First-principles data

HSE06 gives a substitutional Au atom adjacent to a substitutional Ge atom in diamond cubic Si (charge 0, spin 3/2, about C3v symmetry, nucleus: Si with 4 Si at 2.34 to 2.36 Å, 3.87 Å from the atom with the most spin, mean of 6 alike) (remark: the ground state is unsure; the isotropic part lacks core polarization) a ²⁹Si A-tensor principal component of least magnitude of -2.35 MHz, a ²⁹Si A-tensor principal component of second-largest magnitude of -2.45 MHz and a ²⁹Si HF tensor principal value A_ii (largest in magnitude) of -6.38 MHz.
rev-vdW-DF2 predicts that an ordered monolayer of the thiol C18H38S (R-SH → RS* + H*, R = octadecyl, H* on a surface anion) on α-Al2O3 (surface orientation (1-102), no adsorbates) (remark: not checked against measurements; a small difference, which magnifies errors) has an energy change per molecule added on taking the packing density from 2.74 to 4.11 per nm² (negative if energy is released) of -3.3 eV.
optB88-vdW//rev-vdW-DF2 predicts that the reaction SiH2I2* → SiH2I* + I* on Ni-terminated δ-Ni2Si(100) (axes b < a < c) precovered with 13.4 Si per nm² (1.05 nm² cell) (remark: not checked against measurements; the surface itself rearranges) has a surface reaction energy ΔE, each adsorbate in its own cell of -1.48 eV.
HSE06 (partly with r2SCAN force constants) + T-matrix and Boltzmann transport gives a Sn substitutional on Zr in baddeleyite (ZrO2) (direction-averaged, at a neutral defect density of 1e20 cm^-3) (remark: the same calculation in r2SCAN missed its lab check; the host's anharmonic force constants fit less well than usual) a loss of lattice thermal conductivity (LTC) at 300 K of 9.8 % and a thermal resistivity increment ΔW (300 K) of 10 m K/kW.
HSE06 predicts that a Mg substitutional on Dy in Dy2O3 in Ia-3 (8a site, CN = 6 (O), d_avg = 2.28 Å) (remark: the carriers may be the host's own; a charge may not be stable; not checked against measurements) has a max. stable charge state q of 3 e.
ωB97X-D3(BJ) gives the entrance-channel complex of the gas-phase RhH(CO)4 + O → Rh(CO)4 + OH abstraction (on the triplet surface) a ΔS(298 K, 1 bar) relative to separated reactants of -79.0 J/(mol K), a rhodium–oxygen interatomic distance for the additional bond joining the reactants of 1.97 Å, a Mayer bond order of the extra rhodium–oxygen bond connecting the two reactant fragments of 0.81, a Hirshfeld partial charge summed over the first reactant's atoms of 0.36 e and a total spin population on the atoms of the first reactant of 1.04.
LAK on r2SCAN geometries gives an O atom (neighbours Ga at 1.85 Å (which has 4 O), Zn at 2.09 Å (5 O), In at 2.10 Å (4 O); 3.0 Å from the defect) at an O vacancy holding one H (charge +1; as H on metal; the missing O was bonded to 3 In and 1 Ga; nearest metals Ga at 1.9 Å, In at 2.3 Å, In at 2.5 Å, In at 2.8 Å and In at 3.5 Å) in amorphous 10:1:1 indium-gallium-zinc oxide (remark: such values missed their lab check; a learned potential made the glass; the sign means little, as η is near 1) a NQCC C_Q for ¹⁷O of -3.74 MHz and an EFG asymmetry parameter η of 0.99.
RPBE on r2SCAN geometries gives Ir migration by the vacancy mechanism in RhSi in Pnma (on Rh's site, paired with a vacancy of Rh, axes b < a < c) (remark: not checked against measurements) a vacancy–solute binding energy, positive for attraction of 0.14 eV.